VSn2S2Se4 (P3m1), on the lattice of TaSn2S2Se4 by rVV10 -> magnetic moment 0.12 μB per atom
ZrTiClF5 (I4mm) by vdW-DF-C09 (remark: not the ground state) -> magnetic moment 0.25 μB per atom
CoNi2Ga (P4/mmm), cell parameters taken from PtNi2Ga by HSEsol -> magnetic moment 0.67 μB per atom
HfMoS2Te2 (P-3m1) by LDA -> magnetic moment 0.00 μB per atom
Fe2Co4NiPtB4 (Amm2) by AM05 -> magnetic moment 0.74 μB per atom
Fe2Pd4CuPt (Cmmm), pressure: 16 GPa by HSE06 -> magnetic moment 1.03 μB per atom
Fe7Al2 (P-3m1) by OFR2 -> magnetic moment 1.68 μB per atom
SrPbFeNbO6 (F-43m) by revTPSS (remark: not the ground state) -> magnetic moment 0.50 μB per atom
Co4FeNi3 (Im-3m) by PBEsol -> magnetic moment 1.39 μB per atom
CoMg (Pm-3m) by WC -> magnetic moment 0.33 μB per atom
HfRuFe4 (F-43m) by PBEsol -> magnetic moment 1.38 μB per atom
YTiS (P4/nmm) by HSE06 -> magnetic moment 0.30 μB per atom
Ba2LaRuO6 (P-1), +0.5% (100) biaxial strain by PBEsol (remark: not the ground state) -> magnetic moment 0.30 μB per atom
Mn3ZnS2Te2 (Pm), +3.6% shear strain between [001] and [010] by revPBE0 -> magnetic moment 0.00 μB per atom
Pt7Ni2 (P-31m), pressure: 2.5 GPa by PBEsol+SOC -> magnetic moment 0.31 μB per atom
1T-VS2 (P-3m1), +3.38% shear strain between [11-20] and [0001] by r2SCAN+D3(BJ) -> magnetic moment 0.33 μB per atom
WRu3Co2 (P-6m2) by PBEsol -> magnetic moment 0.38 μB per atom
CoPdCu2N (P4/mmm), -4.5% biaxial strain in the (001) plane by r2SCAN -> magnetic moment 0.37 μB per atom
BeMn3Te4 (P3m1), cell parameters taken from BeCd3Te4 by PBEsol -> magnetic moment 1.87 μB per atom
Ba2VO4 (I4/mmm), +3% biaxial strain in (100), no Poisson relaxation by PBEsol -> magnetic moment 0.11 μB per atom
B1 chromium monocarbide, -1.6% (110) biaxial strain by SOGGA -> magnetic moment 0.12 μB per atom
Rb2MoOBr5 (I4mm) by DD-PBE0 -> magnetic moment 0.11 μB per atom
L12 VPt3 by HSE06 -> magnetic moment 0.38 μB per atom; vs experiment: saturation moment per atom = 0.0253 μB (Cu3Au type, atomically ordered)
MoN2F4 (P-1), -1.6% uniaxial strain along [100] by HISS -> magnetic moment 0.29 μB per atom
Mn3MoCo4 (I4/mmm) by PBEsol (remark: doubtful) -> magnetic moment 0.17 μB per atom
Mg3Mn2FePt6 (Cmmm) by LDA (remark: not the ground state) -> magnetic moment 1.01 μB per atom
Lu6CoO12 (R-3) by optB88-vdW -> magnetic moment 0.16 μB per atom
CaMgVI6 (P312) by r2SCAN+D3(BJ) -> magnetic moment 0.33 μB per atom
CsCuAlF6 (C2) by HSE06 -> magnetic moment 0.11 μB per atom
Pt8NiAu (P4/m) by HSE06 (remark: doubtful) -> magnetic moment 0.49 μB per atom
inverse Heusler Co2NiGa by HSEsol -> magnetic moment 0.85 μB per atom
YMn2Ge2 (I4/mmm) by r2SCAN -> magnetic moment 1.49 μB per atom